Simulation summary

According to ωB97M-V//r2SCAN+rVV10, the reaction Hf(THF)2* + 4 Cl* → Hf vacancy + HfCl4(THF)2(g) at a top Hf atom (originally bonded to 4 O and 3 Cl) on chlorinated (-111)-oriented slab of monoclinic HfO2 with 9.2 × 10¹⁴ chlorine atoms per cm² (1.31 nm² surface cell) (remark: not checked against measurements; a state may be metastable; crowded by its periodic images; includes the strain of a crowded layer; may include a rearrangement of the surface) has an E_des(etch product) of 1.96 eV.